HSEsol run on lithium metatitanate(010) slab (space group C2/c), thickness t = 4.3 Å finished: calculated band gap = 3.81 eV
HISS run on Ba4SnP (space group P4/mmm) finished: density of states N(E) averaged over approximately EF ± 0.4 eV = 0.429 states/eV per atom
LDA run on ordered Ga0.5Al0.5P(11-20) slab (space group R-3m), thickness t = 5.8 Å finished: ionisation energy = 5.10 eV
r²SCAN run on ordered GaP0.375As0.625 (space group R3m), neutral missing P atom (V_P) (site 2 of 3), 48-atom simulation cell finished: mean radial shift ⟨Δr⟩ of the defect's first neighbours (negative if inward) = -0.162 angstrom, maximum host-atom displacement Δr_max = 0.656 angstrom